Computed values

When In substituting for Hg in Rb2K2HgP2 (R-3m) (1 in 4) is calculated with r²SCAN, the unit-cell parameter a is 5.765 angstrom, the cell length c is 28.04 angstrom, the average of the 2 shortest interatomic distances from the doping site is 2.384 angstrom and the per-atom volume change ΔV/V0 is 0.982 %. We ran r²SCAN on a Sn substitutional on As (9-fold site) in SrRh₆As₄ (P-6m2, hexagonal) (1-in-12 replacement) and found that its unit-cell parameter a is 7.280 angstrom, its cell length c is 3.852 angstrom, its average of the 9 shortest interatomic distances from the doping site is 2.635 angstrom and its per-atom volume change ΔV/V0 is 1.496 %. When Ba₃MgO (Pm-3m, cubic) is calculated with GGA-PBEsol, the unit-cell parameter a is 5.497 angstrom. When Mn substituting for Ti (12-fold site) in Ti6Ga2P (P-62m) (1 in 18) is calculated with r²SCAN, the unit-cell parameter a is 6.902 angstrom, the cell length c is 3.398 angstrom, the average of the 12 shortest interatomic distances from the doping site is 2.771 angstrom and the per-atom volume change ΔV/V0 is -1.937 %.